{"compound": "MnWPt10", "space_group": "C2/m, no. 12", "method": "vdW-DF-cx", "remark": "not the ground state; doubtful: it includes the strain energy of another functional's geometry", "E_mix (ref. WPt5 and MnPt5, both Cmmm) [meV/atom]": -13.45}